DFT results

trigonal SnSi5C6 (space group P3m1), +1.2% (0001) biaxial strain
functional: PBE+D3
mean electron mass: 0.42 electron masses